DFT results

At the r2SCAN+rVV10 level, the etch step *Hf + *OH + HI(g) → *Hf-I + H2O(g) (HI turning OH into H2O) on hydroxylated m-HfO2(001) [7.6 bridging OH nm⁻²] (surface unit cell of 1.06 nm²) shows a length of the new Hf-I bond in the product of 2.97 Å.